r2SCAN run on GaSc2In3N6 (P3m1) finished: lowest optical phonon at the zone centre (negative if imaginary) = 65.84 cm⁻¹, mean lattice thermal conductivity at 300 K = 4.324 W/(m K), lattice thermal conductivity across the c axis at 300 K = 4.836 W/(m K), mean lattice thermal conductivity at 300 K with a single isotope of each element = 4.329 W/(m K)
r2SCAN run on monoclinic Cu2SiS3, -1.5% biaxial strain in the (001) plane finished: lowest optical phonon at the zone centre (negative if imaginary) = 71.76 cm⁻¹, mean electronic relative permittivity = 8.019, long-wavelength refractive index (mean over directions) = 2.832
N12 run on niobium diarsenide (C2/m) finished: lowest optical phonon at the zone centre (negative if imaginary) = 136.7 cm⁻¹
r2SCAN run on AgCu2InSe4 (I-42m) finished: lowest optical phonon at the zone centre (negative if imaginary) = 52.15 cm⁻¹